DFT results

LDA predicts that In2BAlAs4 (R3m) (remark: doubtful: it includes the strain energy of another functional's geometry) has an E_f of 0.01 eV atom⁻¹.
PBEsol predicts that SrPb3Te4 (Cmmm, no. 65) has an E_f of -0.70 eV atom⁻¹.
MACE-MPA-0 (machine-learned potential) gives CaY2P (R-3m) an E_f of -0.75 eV atom⁻¹.
SCAN+rVV10 predicts that Cd2Zn5O7 (R3m, no. 160) (remark: doubtful: it includes the strain energy of another functional's geometry) has an E_f of -1.49 eV atom⁻¹.